Computed values

We ran r²SCAN on CuPt-ordered InAlP2 [R3m] and found that its electron effective mass is 0.34 m_e.